Calculated properties

DFT-r2SCAN run on amorphous InGaZnO4 (cooled at 3 K/ps), O atom (bonded to 3 In and 1 Ga; 3.29 Å from the defect) at an O vacancy holding two H (charge 0; as two H on metals; the missing O was bonded to 2 In and 1 Ga; nearest metals Ga at 1.9 Å, In at 2.0 Å, In at 2.5 Å, Zn at 3.1 Å and Ga at 3.4 Å) (remark: not checked against measurements; a learned potential made the glass; with the core hole its sign may differ) finished: initial-state O 1s core-level binding energy shift relative to the O average in the defect-free film = 0.30 eV, initial-state O 1s core-level shift (CLS) from the same atom's binding energy in the pristine structure = 0.09 eV
DFT-r2SCAN run on a-InGaZnO (In:Ga:Zn = 3:1:2), O atom (bonded to 3 In and 1 Ga; 2.59 Å from the defect) at an O vacancy holding one H (charge -1; as H on metal; the missing O was bonded to 4 In; nearest metals In at 1.9 Å, In at 2.0 Å, In at 2.3 Å, In at 2.3 Å and Ga at 3.5 Å) (remark: not checked against measurements; a learned potential made the glass; metals trap two of the electrons, and in HSE06 such forms are almost never as stable as charge +1; without the cell's charged background, about 0.2 eV higher per unit of positive charge; with the core hole its sign may differ) finished: initial-state O 1s core-level binding energy shift relative to the O average in the defect-free film = 0.49 eV, initial-state O 1s core-level shift (CLS) from the same atom's binding energy in the pristine structure = -0.12 eV
DFT-r2SCAN run on amorphous oxide of In and Ga in the atomic ratio 3:1, O atom (bonded to 2 In and 1 Ga; 2.93 Å from the defect) at interstitial H (charge +1; as a hydroxyl; nearest metals Ga at 2.5 Å, In at 2.7 Å, Ga at 2.9 Å, Ga at 3.2 Å and In at 3.2 Å) (remark: not checked against measurements; a learned potential made the glass; without the cell's charged background, about 0.2 eV higher per unit of positive charge; with the core hole its sign may differ) finished: initial-state O 1s core-level binding energy shift relative to the O average in the defect-free film = -0.22 eV, initial-state O 1s core-level shift (CLS) from the same atom's binding energy in the pristine structure = 0.07 eV
DFT-r2SCAN run on a-InGaZnO (In:Ga:Zn = 1:2:1), O atom (bonded to 3 Ga; 3.41 Å from the defect) at interstitial H (charge +1; as a hydroxyl; nearest metals Zn at 2.4 Å, In at 2.6 Å, In at 2.6 Å, Ga at 2.9 Å and Ga at 3.0 Å) (remark: not checked against measurements; a learned potential made the glass; without the cell's charged background, about 0.2 eV higher per unit of positive charge; with the core hole its sign may differ) finished: initial-state O 1s core-level binding energy shift relative to the O average in the defect-free film = 0.64 eV, initial-state O 1s core-level shift (CLS) from the same atom's binding energy in the pristine structure = -0.04 eV
DFT-r2SCAN run on amorphous oxide of In and Zn in the atomic ratio 1:1, O atom (bonded to 4 In; 3.55 Å from the defect) at interstitial H (charge +1; as a hydroxyl; nearest metals In at 2.5 Å, In at 2.6 Å, In at 2.9 Å, In at 3.2 Å and Zn at 3.2 Å) (remark: not checked against measurements; a learned potential made the glass; includes a lasting rearrangement of the glass; without the cell's charged background, about 0.2 eV higher per unit of positive charge; with the core hole its sign may differ) finished: initial-state O 1s core-level binding energy shift relative to the O average in the defect-free film = -0.10 eV, initial-state O 1s core-level shift (CLS) from the same atom's binding energy in the pristine structure = -0.09 eV
DFT-r2SCAN run on a-InGaZnO (In:Ga:Zn = 1:1:4), O atom (bonded to 1 In, 1 Ga and 2 Zn; to 2 In and 2 Zn without the defect; 2.63 Å from the defect) at interstitial H (charge -1; as a hydroxyl; nearest metals Ga at 2.5 Å, In at 2.5 Å, In at 2.6 Å, In at 2.7 Å and Zn at 2.8 Å) (remark: not checked against measurements; a learned potential made the glass; it may ionize in a larger cell; metals trap two of the electrons, and in HSE06 such forms are almost never as stable as charge +1; includes a lasting rearrangement of the glass; without the cell's charged background, about 0.2 eV higher per unit of positive charge; with the core hole its sign may differ) finished: initial-state O 1s core-level binding energy shift relative to the O average in the defect-free film = -0.24 eV, initial-state O 1s core-level shift (CLS) from the same atom's binding energy in the pristine structure = -0.36 eV
DFT-r2SCAN run on a-InGaZnO (In:Ga:Zn = 4:1:1), O atom (bonded to 2 In and 1 Ga; to 3 In and 1 Ga without the defect; 3.61 Å from the defect) at interstitial H (charge +1; as a hydroxyl; nearest metals In at 2.6 Å, Zn at 2.6 Å, In at 2.7 Å, In at 2.8 Å and Ga at 3.2 Å) (remark: not checked against measurements; a learned potential made the glass; without the cell's charged background, about 0.2 eV higher per unit of positive charge; with the core hole its sign may differ) finished: initial-state O 1s core-level binding energy shift relative to the O average in the defect-free film = 0.02 eV, initial-state O 1s core-level shift (CLS) from the same atom's binding energy in the pristine structure = -0.04 eV
DFT-r2SCAN run on a-InGaZnO (In:Ga:Zn = 5:1:3), O atom (bonded to 1 In, 1 Ga and 1 Zn; to 2 In, 1 Ga and 1 Zn without the defect; 1.54 Å from the defect) at interstitial H (charge -1; as a hydroxyl; nearest metals Ga at 2.4 Å, Ga at 2.6 Å, Zn at 2.6 Å, In at 2.7 Å and In at 2.8 Å) (remark: not checked against measurements; a learned potential made the glass; it may ionize in a larger cell; metals trap two of the electrons, and in HSE06 such forms are almost never as stable as charge +1; includes a lasting rearrangement of the glass; without the cell's charged background, about 0.2 eV higher per unit of positive charge; with the core hole its sign may differ) finished: initial-state O 1s core-level binding energy shift relative to the O average in the defect-free film = 0.03 eV, initial-state O 1s core-level shift (CLS) from the same atom's binding energy in the pristine structure = -0.24 eV
DFT-r2SCAN run on a-InGaZnO (In:Ga:Zn = 2:1:1), O atom (bonded to 1 Ga and 3 Zn; 3.64 Å from the defect) at an O vacancy (charge 0; the missing O was bonded to 1 In, 1 Ga and 1 Zn; nearest metals Zn at 1.5 Å, Ga at 1.7 Å, In at 2.1 Å, Ga at 2.9 Å and Zn at 3.5 Å) (remark: not checked against measurements; a learned potential made the glass; with the core hole its sign may differ) finished: initial-state O 1s core-level binding energy shift relative to the O average in the defect-free film = 0.43 eV, initial-state O 1s core-level shift (CLS) from the same atom's binding energy in the pristine structure = -0.07 eV
DFT-r2SCAN run on amorphous In-Zn oxide (In:Zn = 1:2), O atom (bonded to 1 In and 3 Zn; 3.53 Å from the defect) at interstitial H (charge +1; as a hydroxyl; nearest metals Zn at 2.5 Å, Zn at 2.5 Å, In at 2.7 Å, In at 2.9 Å and Zn at 3.1 Å) (remark: not checked against measurements; a learned potential made the glass; includes a lasting rearrangement of the glass; without the cell's charged background, about 0.2 eV higher per unit of positive charge; with the core hole its sign may differ) finished: initial-state O 1s core-level binding energy shift relative to the O average in the defect-free film = 0.24 eV, initial-state O 1s core-level shift (CLS) from the same atom's binding energy in the pristine structure = 0.23 eV
DFT-r2SCAN run on amorphous In-Ga-Zn oxide (In:Ga:Zn = 2:1:3), O atom (bonded to 2 In, 1 Ga and 1 Zn; 2.97 Å from the defect) at interstitial H (charge +1; as a hydroxyl; nearest metals Zn at 2.5 Å, In at 2.7 Å, In at 2.7 Å, In at 2.7 Å and Zn at 2.9 Å) (remark: not checked against measurements; a learned potential made the glass; includes a lasting rearrangement of the glass; without the cell's charged background, about 0.2 eV higher per unit of positive charge; with the core hole its sign may differ) finished: initial-state O 1s core-level binding energy shift relative to the O average in the defect-free film = 0.38 eV, initial-state O 1s core-level shift (CLS) from the same atom's binding energy in the pristine structure = 0.13 eV
DFT-r2SCAN run on a-InGaZnO (In:Ga:Zn = 4:2:3), O atom (bonded to 3 In and 1 Zn; 2.93 Å from the defect) at an O vacancy holding one H (charge +1; as H on metal; the missing O was bonded to 3 In and 1 Zn; nearest metals In at 2.1 Å, In at 2.3 Å, Zn at 2.4 Å, In at 2.7 Å and Zn at 3.1 Å) (remark: not checked against measurements; a learned potential made the glass; without the cell's charged background, about 0.2 eV higher per unit of positive charge; with the core hole its sign may differ) finished: initial-state O 1s core-level binding energy shift relative to the O average in the defect-free film = 0.36 eV, initial-state O 1s core-level shift (CLS) from the same atom's binding energy in the pristine structure = 0.11 eV
DFT-r2SCAN run on amorphous In-Ga-Zn oxide (In:Ga:Zn = 1:1:2), O atom (bonded to 1 In, 1 Ga and 2 Zn; 3.54 Å from the defect) at an O vacancy holding one H (charge +1; as H on metal; the missing O was bonded to 2 In and 2 Zn; nearest metals Zn at 1.9 Å, In at 2.1 Å, In at 2.5 Å, Zn at 3.0 Å and Ga at 3.4 Å) (remark: not checked against measurements; a learned potential made the glass; without the cell's charged background, about 0.2 eV higher per unit of positive charge; with the core hole its sign may differ) finished: initial-state O 1s core-level binding energy shift relative to the O average in the defect-free film = 0.36 eV, initial-state O 1s core-level shift (CLS) from the same atom's binding energy in the pristine structure = 0.14 eV
DFT-r2SCAN run on amorphous oxide of In and Zn in the atomic ratio 1:3, O atom (of a hydroxyl; neighbours Zn at 2.00 Å (which has 4 O), Zn at 2.17 Å (4 O), In at 2.33 Å (4 O); H at 0.977 Å; 0.98 Å from the defect) at interstitial H (charge -1; as a hydroxyl; nearest metals Zn at 2.4 Å, Zn at 2.5 Å, Zn at 2.6 Å, Zn at 2.6 Å and Zn at 2.7 Å) (remark: not checked against measurements; a learned potential made the glass; it may ionize in a larger cell; metals trap two of the electrons, and in HSE06 such forms are almost never as stable as charge +1; without the cell's charged background, about 0.2 eV higher per unit of positive charge; with the core hole its sign may differ) finished: initial-state O 1s core-level binding energy shift relative to the O average in the defect-free film = 0.44 eV, initial-state O 1s core-level shift (CLS) from the same atom's binding energy in the pristine structure = 0.11 eV
DFT-r2SCAN run on amorphous In-Ga oxide (In:Ga = 1:1), O atom (bonded to 3 Ga; 2.55 Å from the defect) at interstitial H (charge -1; as H on metal; nearest metals Ga at 1.6 Å, Ga at 2.0 Å, Ga at 2.8 Å, In at 3.2 Å and In at 3.2 Å) (remark: not checked against measurements; a learned potential made the glass; usually not the lowest form at this charge; without the cell's charged background, about 0.2 eV higher per unit of positive charge; with the core hole its sign may differ) finished: initial-state O 1s core-level binding energy shift relative to the O average in the defect-free film = -0.07 eV, initial-state O 1s core-level shift (CLS) from the same atom's binding energy in the pristine structure = -0.43 eV
DFT-r2SCAN run on Ga2O3 in the amorphous phase, O atom (bonded to 3 Ga; 3.46 Å from the defect) at an O vacancy (charge 0; the missing O was bonded to 4 Ga; nearest metals Ga at 1.5 Å, Ga at 1.8 Å, Ga at 2.3 Å, Ga at 2.3 Å and Ga at 3.4 Å) (remark: not checked against measurements; a learned potential made the glass; with the core hole its sign may differ) finished: initial-state O 1s core-level binding energy shift relative to the O average in the defect-free film = -0.01 eV, initial-state O 1s core-level shift (CLS) from the same atom's binding energy in the pristine structure = -0.26 eV
DFT-r2SCAN run on amorphous In-Ga-Zn oxide (In:Ga:Zn = 1:3:2), O atom (bonded to 2 Ga and 1 Zn; 3.51 Å from the defect) at an O vacancy holding one H (charge +1; as H on metal; the missing O was bonded to 1 In, 1 Ga and 1 Zn; nearest metals Zn at 1.8 Å, In at 2.2 Å, Ga at 2.7 Å, Zn at 3.3 Å and Zn at 3.7 Å) (remark: not checked against measurements; a learned potential made the glass; without the cell's charged background, about 0.2 eV higher per unit of positive charge; with the core hole its sign may differ) finished: initial-state O 1s core-level binding energy shift relative to the O average in the defect-free film = 0.43 eV, initial-state O 1s core-level shift (CLS) from the same atom's binding energy in the pristine structure = 0.07 eV
DFT-r2SCAN run on In2O3 in the amorphous phase, O atom (bonded to 4 In; 3.97 Å from the defect) at interstitial H (charge -1; as a hydroxyl; nearest metals In at 2.7 Å, In at 2.8 Å, In at 2.9 Å, In at 3.0 Å and In at 3.1 Å) (remark: not checked against measurements; a learned potential made the glass; it may ionize in a larger cell; metals trap two of the electrons, and in HSE06 such forms are almost never as stable as charge +1; without the cell's charged background, about 0.2 eV higher per unit of positive charge; with the core hole its sign may differ) finished: initial-state O 1s core-level binding energy shift relative to the O average in the defect-free film = 0.18 eV, initial-state O 1s core-level shift (CLS) from the same atom's binding energy in the pristine structure = 0.08 eV
DFT-r2SCAN run on a-InGaZnO (In:Ga:Zn = 5:1:6), O atom (bonded to 1 In and 3 Zn; 3.79 Å from the defect) at interstitial H (charge -1; as a hydroxyl; nearest metals Zn at 2.4 Å, Zn at 2.5 Å, In at 2.6 Å, In at 2.6 Å and In at 3.1 Å) (remark: not checked against measurements; a learned potential made the glass; it may ionize in a larger cell; metals trap two of the electrons, and in HSE06 such forms are almost never as stable as charge +1; includes a lasting rearrangement of the glass; without the cell's charged background, about 0.2 eV higher per unit of positive charge; with the core hole its sign may differ) finished: initial-state O 1s core-level binding energy shift relative to the O average in the defect-free film = -0.02 eV, initial-state O 1s core-level shift (CLS) from the same atom's binding energy in the pristine structure = -0.09 eV